First-principles data

## cubic TiSrO₃, Si substituting for O
r2SCAN with HSE06 band edges results
remark: the perfect host is probably unstable at 0 K; a further charge may be stable
lowest stable charge: 0.00 e

## zinc-blende BP (space group F-43m), Cr on B's site, charge +1, 2 unpaired electrons, no free-carrier scattering, 1e20 defects/cm³
PBEsol (partly with r2SCAN force constants) + T-matrix and Boltzmann transport results
remark: the same calculation in r2SCAN missed its lab check on dopants that give free carriers; leaves out scattering by the defect's spin or reorientation; from a small supercell, whose images affect the defect strongly
reduction of the lattice thermal conductivity at 300 K: 70 %
added thermal resistivity at 300 K: 4.8 m K/kW

## M-phase (P21/c) ZrO₂ (1̄01) film with 8 layers of metal ions and vacuum on both sides, 3 HF adsorbed on each surface per 35 Å² cell
one-shot HSE06 on r2SCAN+rVV10 orbitals and geometries results
remark: not checked against measurements; sensitive to the arrangement of H; the k-mesh can miss a band edge
ionisation energy (mean of both faces): 8.75 eV
electron affinity (mean of both faces): 3.24 eV
theoretical band gap (counting any surface states): 5.51 eV

## surface decomposition of (CH₃)₃CNH* to (CH₃)₃CN* + H* on the Si termination of Mo₅Si₃(110)
rev-vdW-DF2 results
remark: this method missed its lab check
activation barrier from the adsorbed reactant: 1.22 eV